Simulation summary

When double perovskite Ba2NiMoO6 is calculated with r²SCAN+U, the me* is 2.20 m_e.